Calculated properties

Mn diffusion by exchange with a vacancy in HfN (space group No. 225) (replacing hafnium, with a hafnium-site vacancy as its partner) was studied in RPBE on r²SCAN geometries (remark: not checked against measurements; activation energies built on it missed their lab check), where its activation energy for migration in three dimensions equals 3.15 eV and its highest saddle-point energy for solute jumps, relative to the most stable solute–vacancy pair equals 0.94 eV. Within HSE06, V$_\text{Mg}$ in MgO (charge -1, spin 1/2, about C4v symmetry, nucleus: O with 5 Mg at 2.14 to 2.22 Å, with the most spin) (remark: HSE06, which gave the structure, may spread the hole too far) is found to have an a$_{iso}$(¹⁷O) of -47.4 MHz, an axial component of the ¹⁷O hyperfine tensor, (A∥ − A$_{iso}$)/2 of -114 MHz, a nuclear quadrupole coupling constant of ¹⁷O of -14.3 MHz, an EFG asymmetry parameter η of 0.00, a net spin within the atom's Voronoi cell of 0.766 electrons and a s-orbital spin population in the atom's PAW sphere of 0.012 electrons. Within r2SCAN, migration of the O interstitial in Ti$_5$Si$_3$ (space group No. 193) (rate-limiting transition state for 3D diffusion, O with 2 Si and 3 Ti neighbors) is found to have a QTAIM atomic charge q(O) of -1.57 e and an O Bader volume of 10.0 Å³. Within PBE0-D3(BJ) on r²SCAN+rVV10 geometries, the reaction Ge-S + HF → Ge-F + H-S of one molecule with one Ge-S bond in GeS$_2$ glass (attack on Ge bonded to 4 S, cleaving one typical 2.27 Å bond to S that bridges 2 Ge at 82°) (remark: not checked against measurements; a learned potential made the glass) is found to have an insertion energy of the intact molecule from the gas phase to a site beside the bond in the empty glass of -0.24 eV. the gas-phase reaction Si(CH3)3(N(C(CH3)(NCH3))(CH3)) → CH3NC(CH3)NCH2 + SiH(CH3)3 was studied in transition-state theory on ωB97M(2)//PBE0-D3(BJ) with Lindemann falloff (remark: the same calculation in ωB97M-V missed its lab check on main-group rates), where its log10 of the rate constant in s⁻¹ at 300 °C in 100 Pa of N$_2$ equals -15.5. Within ωB97M-V//ωB97X-D3(BJ), the reaction CH$_2$F⁺(g) → CH$_2$(g) + F⁺(g) (remark: not checked against measurements) is found to have a dissociation energy at 0 K of 13.65 eV. Within rev-vdW-DF2, SiMe3(OMe) adsorbed on bare Mo(110) (associative (non-dissociative) adsorption at 0.89 nm⁻²) is found to have a shortest O_ads–Mo_surf bond distance of 2.34 Å. Within CCSD(T)//PBE0-D3(BJ), the gas-phase reaction Al(CH3CH(CH3)O)(N(CH3)2)2 → AlH(CH3CH(CH3)O)(N(CH3)2) + CH3NCH2 (remark: the same calculation in ωB97M-V missed its lab check on main-group barriers) is found to have a ΔH‡(298 K), single step of 181.0 kJ/mol.